Simulation summary

Al_In with added H near the a-HfO2/a-In2O3 interface, at a depth of 6.7 Å in amorphous In2O3 from interface 1 by HISS (remark: one site in one model; not checked against measurements) → passivation reaction energy (negative if exothermic) exchanging atoms with H2 molecules (Fermi level at mid-gap of amorphous In2O3) -2.36 eV
diffusion of the interstitial O along the Σ3 (112)[1-10] symmetric tilt grain boundary in L12 Al3Sc by PBEsol (remark: not checked against measurements) → migration barrier (along [1-10]) 1.21 eV, migration barrier (along [11-1]) 1.57 eV, migration barrier in the easiest direction minus the bulk's 0.78 eV, migration barrier in the easiest direction minus the bulk's, plus the segregation energy -0.34 eV
YAu (Cmcm, no. 63), r2SCAN-relaxed structure, a < c < b by HSE06 + Boltzmann transport with a constant mean free path (remark: the same calculation in r2SCAN missed its lab check; the mean Hall coefficient's sign depends on the scattering that is assumed) → ordinary weak-field Hall coefficient at 295 K (negative if electron-like) (field along a) -0.297 ×10⁻¹⁰ m³/C, ordinary weak-field Hall coefficient at 295 K (negative if electron-like) (field along b) 0.315 ×10⁻¹⁰ m³/C, ordinary weak-field Hall coefficient at 295 K (negative if electron-like) (field along c) 1.98 ×10⁻¹⁰ m³/C, ordinary weak-field Hall coefficient at 295 K (negative if electron-like) (averaged over directions) 0.664 ×10⁻¹⁰ m³/C
clean Mo(110), C atom (bonded to 3 H and N, and to Mo of the surface) of intact adsorbed Ta(NMe2)5, at a coverage of 0.89/nm² by PBEsol ΔSCF on r2SCAN+rVV10 geometries (remark: not checked against measurements; partly dissociated, with a bond stretched by over 18%; at best metastable, as a reacted form is lower) → core-level C 1s binding-energy shift (relative to C bonded to 3 H and N in gaseous Ta(NMe2)5, after adding the adsorbate-free surface's work function) -0.49 eV
4H-SiC(0001), with one H on each top Si atom, after adsorbing 6.1 O per nm², reaction O(g) → O(surface), 0.98 nm² cell by rev-vdW-DF2//r2SCAN+rVV10 (remark: r2SCAN+rVV10 missed its lab check on metals; a rebuilt layer, which a real surface needn't reach; on the hexagonally stacked one of this polytype's two terraces; this coverage is unstable against its neighbours, or a lower structure was missed) → mean reaction energy (from zero up to this coverage) -6.73 eV
Ir (Fm-3m, no. 225), boron atoms inserted at random interstitial positions, c = 2.9/100 per lattice site by r2SCAN on PBEsol geometries → rough share of the projected density of states at the Fermi level (on Ir) 100 %, rough share of the projected density of states at the Fermi level (on B) 0.0 %
peroxide-type STH defect (q = +2) in a-In2O3, within a few Å of an O atom contributing to the VBM, initially threefold coordinated by In (2.06, 2.10, 2.12 Å), electron chemical potential at the CBM, perfect film as reference by HISS (remark: a learned potential made the glass; not checked against measurements, and a related check on crystals missed; one site in one model; includes a lasting rearrangement of the glass) → formation energy (charge +2) 3.00 eV
electron-impact cracking of C2H5F gas to C2H5⁺ + F + 2e⁻, parent molecule: fluoroethane by B2GP-PLYP-D3(BJ)//ωB97X-D3(BJ) (remark: this method's mean absolute error is over its lab check's limit) → thermochemical threshold energy at 0 K 12.81 eV
CuBi (Pmma, no. 51), structure optimized with r2SCAN, axes chosen so that c > a > b by HSE06 (remark: without dispersion, so weakly bound layers or chains may lie too far apart) → mean Fermi velocity 10.8 ×10⁵ m/s
amorphous HfO2 with 6.7 OH/nm², reaction O-H* + MoO2Cl2 → O-MoO2Cl* + HCl at a full inhibitor layer of (dimethylamino)trimethylsilane (bound by SiMe3(NMe2) + H* → SiC3H9* + C2H7N; 2.5 per nm²), less one molecule per cell,, in-plane cell area 1.19 nm², pressure of the gas 10 Pa by transition-state theory on r2SCAN+rVV10 (remark: not checked against measurements; one patch of a glass that a learned potential made; with estimated vibrations) → log10 of the net rate per site in s⁻¹, ignoring competing reactions (250 °C) 4.2, log10 of the net rate per site in s⁻¹, ignoring competing reactions (400 °C) 4.1, log10 of the net rate per site in s⁻¹, ignoring competing reactions (550 °C) 3.6
gas-phase reaction WH6 + NH3 → WH5(NH2) + H2 by ωB97M(2)//PBE0-D3(BJ) (remark: not checked against measurements; the reactants first form a complex; the barrier from the reactants' complex may be much higher) → activation enthalpy at 298 K (one step, from separated reactants) -10.0 kJ/mol
polar orthorhombic (Pca21) HfO2 with In on 6.25% of the cation sites and Nb on 6.25% of the cation sites, stress-free, one quasi-random Hf28In2Nb2O64 cell by r2SCAN+rVV10 → effective coordination number of In 6.6, mean bond length of In 2.192 Å, effective coordination number of Hf 6.8, mean bond length of Hf 2.130 Å, effective coordination number of Nb 6.5, mean bond length of Nb 2.044 Å
Al2Lu (Fd-3m, no. 227), vacancies created by randomly removing Lu atoms, c = 5.9/100 per lattice site, or 18% relative to Lu sites only, static ions, directional average by PBEsol + Kubo-Greenwood (remark: not checked against measurements) → residual resistivity 88.7 μΩ cm, residual resistivity per defect concentration 15 μΩ cm per % of sites
AlCl3 on hydroxyl-covered monoclinic ZrO2 (-111) with μ1-OH, bridging OH and H2O densities of 2.3, 2.3 and 2.3 nm⁻², respectively, 0.75 intact molecules per nm² by rev-vdW-DF2//r2SCAN+rVV10 (remark: not checked against measurements; distant slab atoms move, so it may depend on the cell's size; a bond of the surface opens) → adsorption energy (against half a free Al2Cl6 molecule) -2.36 eV
clean Pt(111), one impact of a neutral 6.8 eV Xe atom, incident axis tilted 45° from the surface normal, two top-layer Pt atoms 1.69 and 0.41 Å off axis, slab T = 0 K, at the time step of largest force on the projectile by r2SCAN molecular dynamics (remark: one trajectory, not a mean) → force on the projectile 9.5 eV/Å, distance from the projectile to the nearest Pt atom 2.21 Å, depth of the projectile (below the host's highest atom, negative above it) -2.10 Å, kinetic energy of the projectile 4.36 eV
ZnO, Li interstitial, N_defect = 1e20 cm^-3, charge state +1, free-carrier scattering omitted by r2SCAN + T-matrix and Boltzmann transport (remark: this method missed its lab check on dopants that give free carriers; the defect's scattering is probably a little low) → lattice thermal conductivity at 300 K (perpendicular to c) 35.2 W/(m K), lattice thermal conductivity at 300 K (along c) 39.7 W/(m K)
clean (0001)-oriented α-Al2O3 slab, reaction Al* + 3 Hdmae(g) → Al vacancy holding 3 H + Al(dmae)3(g) (dmae = 2-dimethylaminoethoxide) at a top Al atom (originally bonded to 3 O), in-plane supercell area: 1.37 nm2 by ωB97M-V//r2SCAN+rVV10 (remark: r2SCAN+rVV10 missed its lab check on which materials etch) → overall reaction energy per atom removed -2.17 eV
insertion reaction MoO2I2 + SiF2 → MoO2(SiF2I)I in the gas phase by ωB97M-V on a saddle from the learned potential OrbMol-v2 (remark: not checked against measurements; DFT didn't confirm this saddle) → transition-state electronic energy relative to the separated reactants (singlet path, step 1 of 2) -9.7 kJ/mol, transition-state electronic energy relative to the separated reactants (singlet path, step 2 of 2) -54.2 kJ/mol
amorphous SiO2 with 4.1 OH groups/nm², Nb atom (bonded to 5 Cl, and to O of the surface) of intact adsorbed NbCl5, at a coverage of 0.69/nm² by r2SCAN ΔSCF on r2SCAN+rVV10 geometries (remark: its lab check passed, but had no case like this; one small patch, and a learned potential made the glass; the surface is metastable, as it has a lower form; its calibration, in a metal, may not carry over; less sure for a transition metal in a compound) → core-level Nb 3d5/2 binding energy (from the vacuum level of the adsorbate-free surface, calibrated to one measured line) 213.80 eV
an extra Ni atom in hydrogenated amorphous silicon nitride (SiN:H) with 20% H, charge +1, mean over cells' lowest sites by r2SCAN (remark: the glass is a bond-switching model) → Bader charge of Ni 0.63 e, net spin moment 1 μB
BH(NH2)⁻ formation through loss of neutral NH2 in DEA to gaseous BH(NH2)2 by B2GP-PLYP-D3(BJ)//ωB97X-D3(BJ) (remark: not checked against measurements) → thermochemical threshold energy at 0 K 5.72 eV
isolated Mn⁰–Au⁰ atom pair, vs. E_cm, classical scattering on the repulsive part of V(r), lowest state found by scalar-relativistic r2SCAN (remark: not checked against measurements) → momentum-transfer cross section (at 100 eV) 4.40 Å², momentum-transfer cross section (at 300 eV) 2.78 Å², momentum-transfer cross section (at 1000 eV) 1.59 Å², momentum-transfer cross section (at 3000 eV) 0.881 Å²
gas-phase dissociative ionization e⁻ + AlMe2Cl → AlMe2 + Cl⁺ + 2 e⁻ by B2GP-PLYP-D3(BJ)//ωB97X-D3(BJ) (remark: not checked against measurements) → thermochemical threshold energy at 0 K 18.11 eV
In-Ga-Zn oxide (amorphous, 1:1:4 metal atomic ratio), O atom (bonded to 1 Ga and 3 Zn; 3.44 Å from the defect) at an O vacancy (charge 0; the missing O was bonded to 4 Zn; nearest metals Zn at 1.7 Å, Zn at 1.9 Å, Zn at 1.9 Å, Zn at 3.0 Å and In at 3.4 Å) by r2SCAN (remark: not checked against measurements; a learned potential made the glass; with the core hole its sign may differ) → initial-state O 1s binding-energy shift (relative to its element's mean in the defect-free film) -0.14 eV, initial-state O 1s binding-energy shift (relative to the same atom without the defect) 0.03 eV